Simulation summary

Task: estimate the r2SCAN result for Na(N2H4)2(BH4) (No. 9).
Answer: mean Bader charge (Na) 0.88 e, mean Bader charge (B) 1.80 e, mean Bader charge (N) -0.78 e and mean Bader charge (H) 0.04 e

Task: estimate the r2SCAN result for NiPdPtCu (No. 119).
Answer: mean Bader charge (Ni) 0.40 e, mean Bader charge (Pd) -0.17 e, mean Bader charge (Pt) -0.55 e and mean Bader charge (Cu) 0.32 e

Q: What does r2SCAN give for Na3(CO3)Cl (R-3c)?
A: The mean Bader charge (Na) is 0.88 e, the mean Bader charge (C) is 2.33 e, the mean Bader charge (O) is -1.37 e and the mean Bader charge (Cl) is -0.85 e.

Q: What does r2SCAN give for La3Ni4 (Cmcm)?
A: The mean Bader charge (La) is 1.10 e and the mean Bader charge (Ni) is -0.83 e.

Task: estimate the r2SCAN result for ordered W0.5Mo0.5Rh2 (No. 12).
Answer: mean Bader charge (W) 0.92 e, mean Bader charge (Mo) 0.85 e and mean Bader charge (Rh) -0.44 e

Task: estimate the r2SCAN result for Y6ZnGa2 (Immm).
Answer: mean Bader charge (Y) 1.10 e, mean Bader charge (Zn) -2.36 e and mean Bader charge (Ga) -2.12 e

Task: estimate the r2SCAN result for Sc2Zn3Ga (No. 69).
Answer: mean Bader charge (Sc) 1.49 e, mean Bader charge (Zn) -0.68 e and mean Bader charge (Ga) -0.93 e

Q: What does r2SCAN+rVV10 give for Tl2U2HfTe6 (C2/m)?
A: The mean Bader charge (Tl) is 0.50 e, the mean Bader charge (U) is 1.67 e, the mean Bader charge (Hf) is 1.82 e and the mean Bader charge (Te) is -1.03 e.

Task: estimate the r2SCAN result for YSc2CuAl3Ge2 (No. 38).
Answer: mean Bader charge (Y) 1.53 e, mean Bader charge (Sc) 1.49 e, mean Bader charge (Cu) -2.23 e, mean Bader charge (Al) 0.76 e and mean Bader charge (Ge) -2.29 e

Task: estimate the r2SCAN result for CaHgSi (No. 63).
Answer: mean Bader charge (Ca) 1.38 e, mean Bader charge (Hg) -0.48 e and mean Bader charge (Si) -0.90 e

Q: What does r2SCAN+rVV10 give for C7H8ClNO3S (No. 9)?
A: The mean Bader charge (C) is 0.04 e, the mean Bader charge (H) is 0.24 e, the mean Bader charge (O) is -1.40 e, the mean Bader charge (N) is -1.20 e, the mean Bader charge (S) is 3.46 e and the mean Bader charge (Cl) is -0.25 e.

Q: What does r2SCAN+U give for Fe2Ti3V(PO4)6 (No. 1)?
A: The mean Bader charge (Fe) is 1.57 e, the mean Bader charge (Ti) is 2.38 e, the mean Bader charge (V) is 2.08 e, the mean Bader charge (P) is 3.91 e and the mean Bader charge (O) is -1.49 e.

Q: What does r2SCAN+rVV10 give for ordered Ba0.2Sr0.8S (No. 71)?
A: The mean Bader charge (Ba) is 1.44 e, the mean Bader charge (Sr) is 1.53 e and the mean Bader charge (S) is -1.51 e.

Task: estimate the r2SCAN+U+rVV10 result for K2MnBr4Cl2 (No. 12).
Answer: mean Bader charge (K) 0.87 e, mean Bader charge (Mn) 1.51 e, mean Bader charge (Br) -0.52 e and mean Bader charge (Cl) -0.59 e

Task: estimate the r2SCAN result for PbSnF6 (No. 148).
Answer: mean Bader charge (Pb) 1.70 e, mean Bader charge (Sn) 2.84 e and mean Bader charge (F) -0.76 e

Task: estimate the r2SCAN result for Nb4InB2P (P-6m2).
Answer: mean Bader charge (Nb) 1.26 e, mean Bader charge (In) -0.54 e, mean Bader charge (B) -1.63 e and mean Bader charge (P) -1.24 e

Q: What does r2SCAN give for Y6GaSi2 (Immm)?
A: The mean Bader charge (Y) is 1.09 e, the mean Bader charge (Ga) is -2.50 e and the mean Bader charge (Si) is -2.02 e.

Q: What does r2SCAN give for Ba2Pd8As (No. 38)?
A: The mean Bader charge (Ba) is 1.30 e, the mean Bader charge (Pd) is -0.31 e and the mean Bader charge (As) is -0.10 e.

Q: What does r2SCAN give for Li5AgCl6 (No. 12)?
A: The mean Bader charge (Li) is 0.92 e, the mean Bader charge (Ag) is 0.61 e and the mean Bader charge (Cl) is -0.87 e.

Task: estimate the r2SCAN result for ZrFePd6 (No. 123).
Answer: mean Bader charge (Zr) 1.81 e, mean Bader charge (Fe) 0.83 e and mean Bader charge (Pd) -0.44 e

Q: What does r2SCAN+rVV10 give for Tl2Ca3Cl8 (C2/m)?
A: The mean Bader charge (Tl) is 0.78 e, the mean Bader charge (Ca) is 1.59 e and the mean Bader charge (Cl) is -0.79 e.

Task: estimate the r2SCAN result for Fe2NbAl (No. 123).
Answer: mean Bader charge (Fe) -0.92 e, mean Bader charge (Nb) 0.74 e and mean Bader charge (Al) 1.10 e

Q: What does r2SCAN give for SrNiGa3 (Cmcm)?
A: The mean Bader charge (Sr) is 1.34 e, the mean Bader charge (Ni) is -0.60 e and the mean Bader charge (Ga) is -0.25 e.

Task: estimate the r2SCAN result for V4InC2S (No. 187).
Answer: mean Bader charge (V) 1.32 e, mean Bader charge (In) -0.50 e, mean Bader charge (C) -1.81 e and mean Bader charge (S) -1.16 e

Q: What does r2SCAN+rVV10 give for Cs5AgBi2 (No. 166)?
A: The mean Bader charge (Cs) is 0.65 e, the mean Bader charge (Ag) is -0.48 e and the mean Bader charge (Bi) is -1.39 e.

Task: estimate the r2SCAN result for Ce2Ni5B4 (No. 12).
Answer: mean Bader charge (Ce) 1.51 e, mean Bader charge (Ni) -0.21 e and mean Bader charge (B) -0.49 e

Q: What does r2SCAN give for MgGe(PO4)2 (No. 12)?
A: The mean Bader charge (Mg) is 1.79 e, the mean Bader charge (Ge) is 2.66 e, the mean Bader charge (P) is 3.89 e and the mean Bader charge (O) is -1.53 e.

Q: What does r2SCAN+U give for Ba3NiTa2O9 (No. 164)?
A: The mean Bader charge (Ba) is 1.59 e, the mean Bader charge (Ni) is 1.38 e, the mean Bader charge (Ta) is 2.94 e and the mean Bader charge (O) is -1.34 e.

Q: What does r2SCAN give for WMo (P4/nmm)?
A: The mean Bader charge (W) is -0.11 e and the mean Bader charge (Mo) is 0.11 e.

Task: estimate the r2SCAN+rVV10 result for Hg3In2Se5S (No. 146).
Answer: mean Bader charge (Hg) 0.44 e, mean Bader charge (In) 1.16 e, mean Bader charge (Se) -0.58 e and mean Bader charge (S) -0.76 e

Q: What does r2SCAN give for Ba6SnNb4O18 (R-3m)?
A: The mean Bader charge (Ba) is 1.61 e, the mean Bader charge (Sn) is 2.56 e, the mean Bader charge (Nb) is 2.79 e and the mean Bader charge (O) is -1.30 e.

Task: estimate the r2SCAN result for Y6Ag5Au (No. 65).
Answer: mean Bader charge (Y) 1.62 e, mean Bader charge (Ag) -1.53 e and mean Bader charge (Au) -2.03 e